DFT results

- Sr$_{3}$FeSbO$_{7}$ (space group I4mm, No. 107): r2SCAN+U largest atomic moment 3.86 μB, magnetisation 0.00 T, lead of parallel spins over the best other order -198 meV per magnetic atom
- D022-Mn3Ga (space group I4/mmm): DFT-r2SCAN largest atomic moment 3.66 μB, magnetisation 0.44 T, size of the spin polarisation at Fermi level 73 %, lead of parallel spins over the best other order -149 meV per magnetic atom [experiment: ordered moment = 3.29 μB (D0_22, for Mn, 2b site, total magnitude, tilted 21 deg from c-axis, neutron diffraction), saturation magnetisation = 0.23 T (D0_22, 298 K)]
- potassium titanium oxide (K$_{5}$Ti$_{3}$O$_{8}$) (space group P$\bar{1}$, No. 2): r2SCAN+U largest atomic moment 0.45 μB, magnetisation 0.00 T, lead of parallel spins over the best other order -1 meV per magnetic atom
- manganese vanadium oxide (Mn$_{3}$V$_{3}$O$_{10}$) (space group P$\bar{1}$, No. 2): r2SCAN+U (remark: the magnetic order is undecided) largest atomic moment 4.10 μB, magnetisation 0.00 T, lead of parallel spins over the best other order -0.9 meV per magnetic atom